Task: estimate the r2SCAN result for CaRu3B2 in P6/mmm.
Answer: wavelength of the reflectance dip 420 nm and dip reflectance 36 %